First-principles data

crystal	system	functional	remark	mean bond length of N bound to 4 cations (inside the film) [Å]	mean Bader charge of N bound to 4 cations (inside the film) [e]
slab model of the orthorhombic Pca21 ZrO$_{2}$ (111) surface (free-standing, 5 cation layers)	polar axis c, with 1 × (O replaced by N on the positive face and O replaced by F on the negative face) per 46 Å² cell	r2SCAN+rVV10	not checked against measurements	2.14	-1.64